DFT results

MoH adsorbed on Si-terminated t-MoSi₂(112) / r2SCAN+rVV10//rev-vdW-DF2 (remark: the same calculation in rev-vdW-DF2 missed its lab check) / formation energy referenced to solid molybdenum and H₂ gas 0.08 eV
one N atom replacing one O atom in amorphous In-Ga-Zn oxide (In:Ga:Zn atomic ratio 2:1:1), at an O site originally bonded to Zn at 1.94 Å, In at 2.12 Å, In at 2.14 Å, In at 2.19 Å, Fermi level at the conduction band minimum, against ½N2 and ½O2 / HISS (remark: a learned potential made the glass; not checked against measurements, and a related check on crystals missed; a single hole may be bound too weakly; one site in one model) / energy of formation for charge state 0 5.31 eV
CH₃N(CH₂)NH₂/Co(0001) / RPBE//rev-vdW-DF2 (remark: the same calculation in rev-vdW-DF2 missed its lab check) / E_form (ref. CH₄(g), NH₃(g), H₂(g)) 4.35 eV
interstitial O₂ in a-InGaZnO with In:Ga:Zn = 5:1:6, mean over sites beside voids, Fermi level at the conduction band minimum, against O2 gas / r2SCAN (remark: a learned potential made the glass; not checked against measurements, and a related check on crystals missed; without dispersion) / energy of formation for charge state 0 0.72 eV / energy of formation for charge state -1 0.31 eV / energy of formation for charge state -2 0.23 eV
CN adsorption on Ni-terminated δ-Ni₂Si(100), axes ordered b < a < c / RPBE//rev-vdW-DF2 (remark: the same calculation in rev-vdW-DF2 missed its lab check) / E_form (ref. CH₄(g), NH₃(g), H₂(g)) 2.44 eV
SiCl₂CH₃/Cu(111) / r2SCAN+rVV10//rev-vdW-DF2 (remark: the same calculation in rev-vdW-DF2 missed its lab check) / formation energy ΔEf with respect to gaseous CH₄, SiH₄, HCl and H₂ -2.49 eV
Mo(CO)3 adsorbed on Si-terminated Mo3Si(110) / optB88-vdW//rev-vdW-DF2 (remark: the same calculation in rev-vdW-DF2 missed its lab check) / ΔE_form (ref. Mo(s), CH₄(g), H₂O(g), H₂(g)) 3.63 eV
CH3C(C)CHC(CH3)CH2O adsorbed on Ru(10-11) / r2SCAN+rVV10//rev-vdW-DF2 (remark: the same calculation in rev-vdW-DF2 missed its lab check) / E_form (ref. CH₄(g), H₂O(g), H₂(g)) 4.98 eV
AlH(Me-amd) adsorbed on Al-terminated RuAl(100), Me-amd: N,N'-dimethylacetamidinate / rev-vdW-DF2 (remark: this method missed its lab check; some starts fell apart, so it may be short-lived) / ΔE_form (ref. Al(s), CH₄(g), NH₃(g), H₂(g)) 2.37 eV
one added water molecule (whole or as two hydroxyls) in amorphous Ga-Zn oxide (Ga:Zn = 1:1), at a site beside a void where it rests at charge 0 as two hydroxyls, with O bonded to Ga at 1.85 Å, Zn at 1.99 Å, Zn at 2.49 Å, and O bonded to Ga at 1.98 Å, Zn at 2.01 Å, Zn at 2.09 Å, Fermi level at the conduction band minimum, against water vapour / HSE06 (remark: a learned potential made the glass; not checked against measurements, and a related check on crystals missed; without dispersion; one site in one model; includes a lasting rearrangement of the glass) / energy of formation for charge state 0 -0.77 eV
oxygen interstitial defect in amorphous In-Ga-Zn oxide of metal composition In:Ga:Zn = 1:1:4, at a site where it rests at charge 0 as a peroxide ion, with O bonded to Zn at 1.94 Å, Zn at 2.02 Å, Zn at 2.26 Å, and O bonded to In at 2.11 Å, In at 2.19 Å, Fermi level at the conduction band minimum, against ½O2 / HSE06 (remark: a learned potential made the glass; not checked against measurements, and a related check on crystals missed; one site in one model) / energy of formation for charge state 0 0.68 eV / energy of formation for charge state -2 -0.86 eV
NH2 adsorbed on Rh(111) precovered with 1.9 (Cp) per nm², 1.57 nm² cell / r2SCAN+rVV10//rev-vdW-DF2 (remark: the same calculation in rev-vdW-DF2 missed its lab check on clean surfaces; the slab's lower magnetic state isn't used) / formation energy referenced to gas-phase NH₃ and H₂ -0.40 eV
atomic hydrogen adsorbed on molybdenum (110) with bromine preadsorbed at 6.2 atoms/nm², 1.12 nm² cell / r2SCAN+rVV10//rev-vdW-DF2 (remark: the same calculation in rev-vdW-DF2 missed its lab check on clean surfaces) / formation energy referenced to gas-phase H₂ -0.76 eV / E_ads − E_ads(clean surface), positive if weaker 0.05 eV
Mo(PF₃)₄ surface species on a Mo₅Si₃(110) slab with silicon termination / rev-vdW-DF2 (remark: this method missed its lab check; some starts fell apart, so it may be short-lived) / ΔE_form (ref. Mo(s), HF(g), PH₃(g), H₂(g)) -8.77 eV
IrO(MeCp) adsorbed on Ir(111) / r2SCAN+rVV10//rev-vdW-DF2 (remark: the same calculation in rev-vdW-DF2 missed its lab check) / ΔE_form (ref. Ir(s), CH₄(g), H₂O(g), H₂(g)) 6.54 eV
an O vacancy near the interface of amorphous HfO2 on amorphous InGaZn4O7, 0.9 Å into the amorphous InGaZn4O7 from interface 2, at a site bonded to 1 Hf + 1 In + 2 Zn, Fermi level at the VBM of amorphous InGaZn4O7, against O2 molecules / HISS (remark: one site in one model; not checked against measurements) / formation energy for a defect charge of +1 1.71 eV / formation energy for a defect charge of 0 3.91 eV